r²SCAN+rVV10 run on As2S5 in C2/c finished: hole effective mass along the c axis = 0.47 m_e, hole effective mass along b = 3.1 m_e, hole effective mass perpendicular to the bc plane = 12 m_e
r2SCAN meta-GGA run on tetragonal V₂CrGa in #131 (remark: With all its spins parallel, the crystal lies 84 meV per spin above this order in r2SCAN, which is far less than in the model. So its spins don't follow the model, and none of these values can be relied on) finished: average spin moment ms per V site including the moments it induces = 1.39 μB, average spin moment ms per Cr site including the moments it induces = 2.79 μB
r²SCAN+rVV10 run on triclinic MgSb₆S₈I₄ in #2 finished: cell volume per atom = 28.3 Å^3/atom
r²SCAN+rVV10 run on cubic TaAu₃Po₄ in #215 finished: energy above the convex hull = 64 meV per atom, E_coh per atom = 3.68 eV atom⁻¹, density ρ = 10.62 g/cm^3, formation energy with SOC = 0.081 eV atom⁻¹
r2SCAN meta-GGA run on tetragonal YbIrIn₅ in #123 finished: real part of the relative permittivity at 633 nm = -6.2, imaginary part of the dielectric function at 633 nm = 25
r2SCAN meta-GGA run on Ca2Zn5Ga3 in Ibam finished: calcium 3d density of states at the Fermi energy per eV per calcium atom = 0.40, zinc 3d density of states at the Fermi energy per eV per zinc atom = 0.012, gallium 4s density of states at the Fermi energy per eV per gallium atom = 0.033, gallium 4p density of states at the Fermi energy per eV per gallium atom = 0.54
r2SCAN meta-GGA run on orthorhombic V₆WRh in #65 finished: DOS at EF with SOC = 0.79 per eV per atom, spin-orbit-corrected cohesive energy E_coh = 5.28 eV atom⁻¹
r²SCAN+rVV10 run on Rb2MgThTe4 in P2/m finished: mean atoms-in-molecules (AIM) charge on Rb = 0.77 e, mean atoms-in-molecules (AIM) charge on Mg = 1.64 e, mean atoms-in-molecules (AIM) charge on Th = 2.08 e, mean atoms-in-molecules (AIM) charge on Te = -1.32 e
r²SCAN + spin-orbit coupling run on monoclinic LaTeO₄Cl in #12 finished: valence-band spin-splitting energy = 0.00 meV, valence-band spin-splitting coefficient α = 0.00 eV Å, energy separation of the spin-split conduction bands = 0.00 meV, conduction-band spin-splitting coefficient α = 0.00 eV Å
r2SCAN meta-GGA run on Mg2PdGa2 in C2/m finished: average atomic basin volume of magnesium from Bader analysis = 6.9 Å³, average atomic basin volume of palladium from Bader analysis = 27.2 Å³, average atomic basin volume of gallium from Bader analysis = 25.1 Å³
HSE06 hybrid DFT run on orthorhombic SrYAgSe₂S in #63 finished: computed minimum vertical gap between the valence and conduction bands = 2.65 eV, bandgap calculated with spin–orbit coupling (SOC) = 2.26 eV
r2SCAN meta-GGA run on trigonal K₂Pt(PO₄)₂ in #147 finished: number of electrons in occupied 3p states per K atom = 6.0, centroid of the occupied K 3p PDOS (E_VBM = 0) = -11.83 eV, number of electrons in occupied 5d states per Pt atom = 7.6, centroid of the occupied Pt 5d PDOS (E_VBM = 0) = -3.51 eV, number of electrons in occupied 3p states per P atom = 1.1, centroid of the occupied P 3p PDOS (E_VBM = 0) = -5.51 eV